* HfMoO₅ [Pm]: r2SCAN me* 1.04 m_e
* Ni9PbGe2 [P-3m1]: r2SCAN energy relative to the composition-weighted average of Ni₃Ge and Ni₃Pb in their Pm-3m forms 35.34 meV/atom
* SrAs [P-6m2]: SCAN+rVV10 calculated energy separation between the highest filled and lowest empty states 0.157 eV
* KNaMoO₂F₄ [P4/nmm], (100) facet, 6.0 Å thick: HSE06 ionization potential (IP) 8.48 eV
* titanite-type CaGe₂O₅ [C2/c], Ge-site In (4-fold site), substitution level 1/8: HSE06 calculated largest energy gap near the Fermi level 2.860 eV, calculated energy separation between the highest filled and lowest empty states 0.413 eV, cell spin magnetic moment 1 μB, largest local spin magnetic moment μ_spin 0.253 μB
* Ba₂SrTaO₆ [C2/m], (010) facet, 12.1 Å thick: HISS (remark: doubtful: it includes the strain energy of another functional's geometry) γ_surf 0.89 J m-2
* MgPb₂Sn₂Se₅ [Imm2], neutral missing Se atom (next to 4 Pb and 2 Sn), calculated in a cell of 30 atoms: LDA calculated largest energy gap near the Fermi level 0.362 eV, calculated energy separation between the highest filled and lowest empty states 0.362 eV
* rock-salt scandium monoselenide [Fm-3m], Se-site B, substitution level 1/16: r2SCAN unit cell dimension a 5.443 angstrom, average distance from the impurity site to the 6 nearest atoms 2.394 angstrom, volume change per atom -1.009 %
* BiMnSe3 [P21/m], (010) surface, 5.5 Å film: HSE06 (remark: doubtful: it includes the strain energy of another functional's geometry) γ_surf 0.23 J m-2
* Rb2ReI6 [Fm-3m]: HSE06 (remark: not the ground state) cell volume per atom 43.1 Å3/atom
* Ti₇Cu₃Al₄ [P4mm]: r²SCAN-L (remark: doubtful: it includes the strain energy of another functional's geometry) formation energy from the elements -0.28 eV/atom
* GaB₄As₂P₂Sb [P1]: PET-OMAD-S (machine-learned potential) incompressibility 121 GPa